At the GLLB-SC level, Cd6TeS5 in Cm (remark: doubtful) shows a hole eff. mass (directional harmonic avg.) of 0.527 m_0.